crystal, symmetry, theory, remark, hole effective mass m_h* harmonically averaged over directions [m_e]
InAlO3, R3m, GGA-PBEsol, doubtful, 1.458